GaMnCe3S7 (P6_3, hexagonal); r²SCAN; energy above hull: 0.0 meV/atom; cohesive energy: 5.12 eV/atom; density: 4.73 g/cm³